First-principles data

| Crystal | Symmetry | System | Theory | Remark | Result |
|---|---|---|---|---|---|
| β-Si3N4 | P63/m | C on Si's site next to Mg on Si's site, charge -1, C1 symmetry, local vibrational mode: the 2nd highest of 3 found about its light atoms | r2SCAN meta-GGA | further local modes may be missing | KE(defect C)/KE(mode) 0.50; fraction of the mode's kinetic energy on one N atom 1.40 Å from the defect C atom 0.14; fraction of the mode's kinetic energy on one N atom 1.42 Å from the defect C atom 0.07; fraction of the mode's kinetic energy on one N atom 1.32 Å from the defect C atom 0.02; angle between the c axis and the displacement of the defect C atom 57 degrees |
| amorphous SiO2 with 4.1 OH per nm² | - | reaction O-H* + Ru(EtCp)2 → O-Ru(EtCp)* + EtCpH (Ru(EtCp)2 = bis(ethylcyclopentadienyl)ruthenium) at a full inhibitor layer of 1,3-diisopropylimidazol-2-ylidene (bound by IiPr + H* → C9H17N2*; 0.7 per nm²), 1.45 nm² cell, gas at 10 Pa | transition-state theory on r2SCAN+rVV10 | not checked against measurements; one patch of a glass that a learned potential made; the slab has a lower form; with estimated vibrations | activation energy of the reaction from the adsorbed state, from the local Arrhenius slope at 250 °C 1.74 eV; log10 of the prefactor of the reaction from the adsorbed state in s⁻¹ at 250 °C 13.3; log10 of the forward rate constant from the adsorbed state (s⁻¹) at 250 °C -3.4; log10 of the rate constant of the reverse reaction in s⁻¹ at 250 °C 6.2; −k<sub>B</sub> d ln k<sub>des</sub>/d(1/T) of the gaseous product at 250 °C 1.78 eV; log₁₀ of the Arrhenius prefactor for desorption of the gaseous reaction product, in s⁻¹, at 250 °C 15.5 |
| AlAs | - | Hf<sub>Al</sub> center, atoms exchanged with reservoirs of the pure elements | r2SCAN with HSE06 band edges | not checked against measurements | formation energy with the Fermi level at midgap 0.75 eV; most stable charge state with the Fermi level at midgap 1 e |
| amorphous In-Ga-Zn oxide (In:Ga:Zn = 3:2:1) | - | O atom (bonded to 2 In and 2 Ga; 3.45 Å from the defect) at an O vacancy (charge +2; the missing O was bonded to 2 In and 1 Zn; nearest metals In at 2.3 Å, In at 2.6 Å, Zn at 2.8 Å, Ga at 2.9 Å and Ga at 3.4 Å) | r2SCAN meta-GGA | such values missed their lab check; a learned potential made the glass | nuclear quadrupole coupling constant C_Q of ¹⁷O -3.04 MHz; asymmetry parameter η of the electric field gradient tensor 0.40 |